{"formula": "anatase TiO2", "case": "(101) film at -0.5% biaxial strain, space group C2/m, the ideal anatase cell's axes", "xc": "PBEsol on r2SCAN+rVV10 geometries", "remark": "not checked against measurements", "mean Born effective charge of Ti along a [e]": 6.51, "mean Born effective charge of Ti along b [e]": 6.62, "mean Born effective charge of Ti along c [e]": 5.72, "mean Born effective charge of O along a [e]": -3.25, "mean Born effective charge of O along b [e]": -3.31, "mean Born effective charge of O along c [e]": -2.86}
{"formula": "anatase TiO2 co-doped with 1 Y and 1 Ta on Ti sites per 8 formula units", "case": "lowest-energy configuration found, zero stress, space group P1, axes of the ideal anatase cell with a ≤ b", "xc": "PBEsol on r2SCAN+rVV10 geometries", "remark": "not checked against measurements", "mean Born effective charge of Ti along a [e]": 6.27, "mean Born effective charge of Ti along b [e]": 6.17, "mean Born effective charge of Ti along c [e]": 5.24, "mean Born effective charge of Y along a [e]": 3.84, "mean Born effective charge of Y along b [e]": 4.16, "mean Born effective charge of Y along c [e]": 4.29}
{"formula": "8-formula-unit SrTiO3 perovskite supercell with 1 Y substituted for Sr and 1 Al for Ti", "case": "SG P1, 1 SQS cell, unstressed, pc axes a ≤ b ≤ c", "xc": "PBEsol on r2SCAN+rVV10 geometries", "remark": "not checked against measurements", "mean Born effective charge of Ti along a [e]": 6.80, "mean Born effective charge of Ti along b [e]": 6.79, "mean Born effective charge of Ti along c [e]": 6.49, "mean Born effective charge of Al along a [e]": 3.91, "mean Born effective charge of Al along b [e]": 3.92, "mean Born effective charge of Al along c [e]": 3.98}
{"formula": "perovskite SrTiO3 with 3 Ba for Sr in 4 formula units", "case": "lowest arrangement found, (110) film at +2% biaxial strain, space group Pm, pseudocubic axes a ≤ b", "xc": "PBEsol on r2SCAN+rVV10 geometries", "remark": "not checked against measurements; for one orientation of the dopants", "mean Born effective charge of Ti along a [e]": 6.15, "mean Born effective charge of Ti along b [e]": 6.15, "mean Born effective charge of Ti along c [e]": 5.69, "mean Born effective charge of O along a [e]": -2.96, "mean Born effective charge of O along b [e]": -2.96, "mean Born effective charge of O along c [e]": -2.82}
{"formula": "periodic (001) heterostructure of rutile-structured TiO2 and GeO2", "case": "sublayers of 5 and 1 cation planes, stress-free C2/m structure, axes as in undistorted rutile, ordered a ≤ b", "xc": "PBEsol on r2SCAN+rVV10 geometries", "remark": "not checked against measurements", "mean Born effective charge of Ti along a [e]": 6.02, "mean Born effective charge of Ti along b [e]": 6.02, "mean Born effective charge of Ti along c [e]": 7.24, "mean Born effective charge of Ge along a [e]": 4.79, "mean Born effective charge of Ge along b [e]": 4.79, "mean Born effective charge of Ge along c [e]": 5.56}
{"formula": "rutile-type TiO2 with 6 Zr substituted for Ti per 8 formula units", "case": "stress-free monoclinic Cm structure, one SQS configuration, indexed on the ideal rutile cell with a ≤ b", "xc": "PBEsol on r2SCAN+rVV10 geometries", "remark": "not checked against measurements", "mean Born effective charge of Ti along a [e]": 5.51, "mean Born effective charge of Ti along b [e]": 5.52, "mean Born effective charge of Ti along c [e]": 6.49, "mean Born effective charge of Zr along a [e]": 5.62, "mean Born effective charge of Zr along b [e]": 5.62, "mean Born effective charge of Zr along c [e]": 6.73}
{"formula": "4-formula-unit SrTiO3 perovskite supercell with 1 Mg substituted for Sr", "case": "stress-free, space group Pm, pseudocubic axes a ≤ b ≤ c", "xc": "PBEsol on r2SCAN+rVV10 geometries", "remark": "not checked against measurements", "mean Born effective charge of Ti along a [e]": 6.69, "mean Born effective charge of Ti along b [e]": 6.42, "mean Born effective charge of Ti along c [e]": 5.15, "mean Born effective charge of O along a [e]": -3.03, "mean Born effective charge of O along b [e]": -2.95, "mean Born effective charge of O along c [e]": -2.57}
{"formula": "anatase cell of 12 TiO2 units with Sc occupying 3 of the Ti sites and 1 of the interstitial sites", "case": "lowest-energy configuration found, zero stress, space group P1, axes of the ideal anatase cell with a ≤ b", "xc": "PBEsol on r2SCAN+rVV10 geometries", "remark": "not checked against measurements", "mean Born effective charge of Ti along a [e]": 5.96, "mean Born effective charge of Ti along b [e]": 5.57, "mean Born effective charge of Ti along c [e]": 5.21, "mean Born effective charge of Sc along a [e]": 4.10, "mean Born effective charge of Sc along b [e]": 4.06, "mean Born effective charge of Sc along c [e]": 4.03}